Computed values

KLiZnTe₂ (space group I4̄m2), (100) surface plane, 4.3 Å film | r2SCAN | electron affinity 2.40 eV
Ta₃Al (space group Cmcm), (001) surface plane, 7.0 Å film | PBEsol | surface energy 2.54 J/m²